Compound  Symmetry  Functional  Lowest Γ-point optical phonon frequency from a machine-learned potential (negative if imaginary) [cm-1]  Highest zone-centre mode wavenumber from an ML force field neglecting LO/TO splitting [cm-1]  Phonon ω_min over cell-doubling q (ML potential, < 0 if imaginary) [cm-1]  Highest phonon frequency from a machine-learned interatomic potential [cm-1]
CuCl2  Pbam  a learned potential, harmonic, on a structure that the potential relaxed and DFT didn't  5  347  3  348